Simulation summary

Task: estimate the DD-RSH-CAM (Thomas-Fermi range) result for amorphous InGaZnO4 of low density (5.24 g/cm³) (remark: a learned potential made the glass; this method's gaps are too wide, to judge by measurements; larger cells give narrower gaps).
Answer: computed gap with tail states 4.56 eV

Task: estimate the ωB97M-V/SMD//B3LYP-D4 with no outer waters result for [ReOF₅(H₂O)](aq) (pentagonal bipyramidal, singlet).
Answer: lowest Wiberg bond order from Re to F 0.54, highest Wiberg bond order from Re to F 0.67, Wiberg bond order from Re to oxo 1.91 and Wiberg bond order from Re to water 0.40

Task: estimate the optB88-vdW//rev-vdW-DF2 result for the CCC(C)O* fragmentation step giving CCO* + C2* on an Ru(101̄1) slab (remark: not checked against measurements).
Answer: reaction energy (each species adsorbed separately) -0.49 eV

Q: What does HSE06 give for ZrPd (space group Cmcm, No. 63) (r2SCAN structure, axes a < c < b) (remark: the lattice has imaginary phonons at 295 K in one or more functionals)?
A: The product ρλ of resistivity and mean free path (constant mean free path, along a) is 14.9 ×10⁻¹⁶ Ω m², the product ρλ of resistivity and mean free path (constant mean free path, along b) is 19.7 ×10⁻¹⁶ Ω m², the product ρλ of resistivity and mean free path (constant mean free path, along c) is 22.8 ×10⁻¹⁶ Ω m² and the product ρλ of resistivity and mean free path (constant mean free path, from the conductivity's mean over directions) is 18.5 ×10⁻¹⁶ Ω m².

Q: What does transition-state theory on r2SCAN+rVV10 give for the reaction Hf(NMe2)4 → Hf(NMe2)3* + NMe2* (Hf(NMe2)4 = tetrakis(dimethylamido)hafnium) at a full inhibitor layer of trimethoxy(propyl)silane (bound by Si(nPr)(OMe)3 → SiC5H13O2* + CH2O* + ½ H2; 2.0 per nm²) on W(110) (clean surface) (1.48 nm² cell, gas at 10 Pa) (remark: not checked against measurements; the inhibitors move aside, over an unknown barrier; the product can fall back, so it assumes a further step that takes 1 s; with estimated vibrations)?
A: The log10 of the net rate per site in s⁻¹, ignoring competing reactions (150 °C) is -19.8, the log10 of the net rate per site in s⁻¹, ignoring competing reactions (250 °C) is -19.8 and the log10 of the net rate per site in s⁻¹, ignoring competing reactions (350 °C) is -19.7.

Q: What does transition-state theory on PBEsol give for a Si adatom on Ti(0001) (remark: the same calculation in r2SCAN+rVV10 missed its lab check on barriers; the search for paths was incomplete; a saddle lies slightly off the traced path; the program warned about an electronic state)?
A: The rate per path of hopping in the easiest direction (25 °C) is 2.2e+11 s⁻¹.

Task: estimate the transition-state theory on rev-vdW-DF2//r2SCAN+rVV10 result for the etch step (*O)2SiF(OH) + HF(g) + HF(g) → (*O)SiF2(OH) + *OH + HF(g) (HF breaking the Si-O back bond, with a second HF as the proton's relay) on OH-terminated a-SiO₂, 4.1 OH/nm² (at a site where one Si atom starts bonded to F at 1.59, O at 1.59, O at 1.61, O at 1.63 Å, 1.45 nm² cell) (remark: r2SCAN+rVV10 missed its lab check on barriers; one patch of a glass that a learned potential made; one site of one small amorphous model; the reference surface relaxed to a lower form; the surface is metastable, as it has a lower form).
Answer: log10 of the rate constant of crossing the barrier in s⁻¹ (from the adsorbed state, 25 °C) -1.6, log10 of the rate constant of crossing the barrier in s⁻¹ (from the adsorbed state, 250 °C) 3.9 and log10 of the rate constant of crossing the barrier in s⁻¹ (from the adsorbed state, 600 °C) 6.8

Task: estimate the scalar-relativistic CCSD(T) result for a neutral Mg atom interacting with a neutral Mo atom in vacuum (lowest electronic state found, relative to the separate atoms) (remark: not checked against measurements).
Answer: interaction energy (1.3 Å apart) 29.14 eV, interaction energy (1.4 Å apart) 19.90 eV, interaction energy (1.5 Å apart) 14.03 eV, interaction energy (1.6 Å apart) 10.27 eV, interaction energy (2 Å apart) 2.642 eV and interaction energy (2.2 Å apart) 1.044 eV

Q: What does PBE0-D3(BJ) give for gaseous TiH(NEtMe)3?
A: The Ti-H distance (centre to ligand) is 1.743 Å, the Ti-N distance (centre to ligand) is 1.878 Å, the intrinsic atomic orbital charge on the central Ti is 1.21 e and the Bader charge on the central Ti is 2.03 e.

Q: What does r2SCAN-D4/SMD//B3LYP-D4 give for F⁻-induced Si–Ge bond scission in the SiGe model cluster SiH(SiH₃)₂-GeH₃ in water (3 further explicit waters, etchant at 1 mol/L, associative path) (remark: this method missed its lab check; the change with temperature is unreliable; ωB97M-V's barriers for Ge and SiGe are far above those from measured etch rates)?
A: The log10 of the Eyring rate per bond in s⁻¹ (80 °C, 1 mol/L of etchant) is -3.3.

Task: estimate the LC-ωPBE-D3(BJ)/SMD//B3LYP-D4 result for the aqueous cleavage of the Si-O bond of Si(OH)3-OAl(OH)3⁻ (a cluster model of a silicate of Al) by water (helped by H3PO4) (3 further explicit waters, etchant at 1 mol/L, associative path) (remark: this method missed its lab check; the metal has fewer neighbors than in many solids, so may react far more easily than its film; the metal may hold too few waters; forms with a further bridge, which can be much lower, were left out).
Answer: Gibbs energy barrier at 25 °C (largest rise from the reactants or any minimum reached first) 77.6 kJ/mol and log10 of the Eyring rate per bond in s⁻¹ (25 °C, 1 mol/L of etchant) -0.8

Q: What does scalar-relativistic Hartree-Fock give for a neutral Cu atom interacting with a neutral Bi atom in vacuum (lowest electronic state found, head-on collision, by centre-of-mass energy) (remark: not checked against measurements)?
A: The distance of closest approach (at 300 eV) is 0.918 Å, the distance of closest approach (at 1000 eV) is 0.676 Å and the distance of closest approach (at 3000 eV) is 0.4975 Å.

Q: What does r²SCAN give for Si segregated at the Σ3 (112)[11̄0] symmetric tilt grain boundary in fcc Al (one solute atom per 0.78 nm²) (remark: only its sign was checked against measurements)?
A: The Rice-Wang change in the work of separation per solute atom (negative if embrittling) (solute at its most stable site on either fracture surface) is -0.23 eV and the change in the work of separation per area (solute at its most stable site on either fracture surface) is -0.05 J/m².

Task: estimate the r²SCAN result for an O atom (neighbours Ga at 1.93 Å (which has 4 O), In at 2.16 Å (5 O), In at 2.25 Å (6 O), In at 2.38 Å (4 O); 2.67 Å from the defect) at an O vacancy (charge +1; the missing O was bonded to 3 In and 1 Zn; nearest metals In at 1.4 Å, In at 2.5 Å, In at 2.6 Å, Zn at 2.6 Å and Zn at 3.6 Å) in amorphous 2:1:1 indium-gallium-zinc oxide (remark: a learned potential made the glass; it may ionize in a larger cell; this form is never the stable one in HSE06).
Answer: net s spin on the atom (in its PAW sphere) 0.011 electrons and net p spin on the atom (in its PAW sphere) 0.041 electrons

Q: What does RPBE on rescaled r2SCAN geometries give for a freestanding (101) thin film (t = 0.44 nm) of Al₃Ti (space group I4/mmm, No. 139) (D022 structure, 5 atomic layers, both faces Al-terminated and cut 0.87 Å above the next Al layer, 300 K, current along [010]) (remark: not checked against measurements; functionals differ widely on its moments)?
A: The ballistic conductance per width is 3.28 G₀/nm, the ballistic conductance per cross-sectional area is 0.575 ×10¹⁵ S/m², the ratio to the bulk's ballistic conductance per area is 1.07, the ratio to the bulk's conductivity (at the same constant relaxation time) is 0.949 and the share of the ballistic conductance in the majority spin channel is 58 %.

Q: What does PBEsol ΔSCF on r2SCAN+rVV10 geometries give for a surface O atom (bonded to 4 Al; 3.5 Å below the surface's top heavy atom; one of 10 alike) of fluorinated α-Al2O3(1-102), with 8.2 terminal F and 8.2 bridging F per nm² (remark: its lab check passed, but had no case like this; the surface is metastable, as it has a lower form)?
A: The core-level O 1s binding energy (from the vacuum level, calibrated to one measured line) is 540.85 eV and the core-level O 1s binding-energy shift (relative to the substrate's own line) is -0.13 eV.

Task: estimate the r²SCAN result for Va_Si in RhSi (space group P2₁3, No. 198).
Answer: relaxation volume (128-site supercell) -2.1 Å³

Q: What does ωB97M-V//ωB97X-D3(BJ) give for the gas-phase dissociation [(AlMe2Cl)2]⁺ → AlMe2Cl⁺ + AlMe2Cl (remark: not checked against measurements)?
A: The dissociation energy at 0 K is 1.93 eV.

Q: What does r²SCAN give for an O atom (bonded to 2 In and 1 Ga; 3.16 Å from the defect) (the higher in shift of 2 such) at interstitial H (charge +1; as a hydroxyl; nearest metals In at 2.7 Å, In at 2.8 Å, In at 2.9 Å, In at 2.9 Å and In at 3.0 Å) in amorphous 2:3:1 indium-gallium-zinc oxide (remark: not checked against measurements; a learned potential made the glass; without the cell's charged background, about 0.2 eV higher per unit of positive charge; with the core hole its sign may differ)?
A: The initial-state O 1s binding-energy shift (relative to its element's mean in the defect-free film) is 0.15 eV and the initial-state O 1s binding-energy shift (relative to the same atom without the defect) is 0.12 eV.

Q: What does HSE06 give for LuAgSn (space group P63mc) (r2SCAN structure)?
A: The mean Fermi velocity is 7.00 ×10⁵ m/s.

Task: estimate the PBE0-D3(BJ)/SMD//B3LYP-D4 with no outer waters and a literature proton hydration energy result for the aqueous equilibrium [Fe(NH3)3(H2O)3]²⁺ ⇌ [Fe(NH3)3(OH)(H2O)]⁺ + H2O + H⁺ (remark: the same calculation in ωB97M-V/SMD missed its lab check; the method's mean absolute error on like measurements is 4.1 log units).
Answer: pKa at 25 °C 10.2

Task: estimate the HSE06 ΔSCF result for a Ga atom (bonded to 3 N at 1.83 to 1.87 Å; 2.3 Å from the defect's centre; 0.6 Å into the GaN from the interface at the Ga face (0001) of GaN) at an N vacancy (charge +3; 1.4 Å into the GaN from the interface at the Ga face (0001) of GaN) in a stack of GaN with Si₃N₄ films on its polar faces (remark: atoms' shifts narrowly missed their lab check; one small model of the interface).
Answer: core-level Ga 2p binding-energy shift (relative to the mean line inside the GaN without the defect) 2.05 eV

Q: What does RPBE on r2SCAN geometries give for Coᵢ in Nb₄N₃ (space group I4/mmm, No. 139) (remark: not checked against measurements)?
A: The solution energy (against bulk Co) is 2.38 eV.

Task: estimate the PBEsol + Landauer transport result for the Σ11 (113)[1-10] symmetric tilt grain boundary in bcc Nb (remark: the same calculation in r2SCAN missed its lab check).
Answer: specific resistance 0.585 fΩ m², mean electron reflection probability 52.9 % and Landauer conductance per area 0.9051 ×10¹⁵ S/m²